Calculated properties

Within DFT-PBEsol, orthorhombic LaTaO4 (space group Pbca) (-1.2% biaxial strain parallel to (001)) is found to have a hole effective mass (harmonic mean over directions) of 0.910 m₀, a ΔE vs. the undeformed cell of 4.304 meV per atom and a mean biaxial stress (tension positive) of -4.158 GPa.

Within DFT-r2SCAN, monoclinic AgCNS (space group C2/c) (uniaxial strain ε = -1.5% along [100]) is found to have a hole effective mass (harmonic mean over directions) of 1.387 m₀, a ΔE vs. the undeformed cell of 0.144 meV per atom and a σ (uniaxial, tension positive) of -0.122 GPa.